Computed values

At the PBE level, the (110) surface of zinc-blende CdTe [F-43m] (11.7 Å film) shows a ⟨dNN⟩ of 2.815 Å, a film thickness measured between the outermost atomic centers of 9.733 Å and a smallest interatomic separation of 2.792 Å.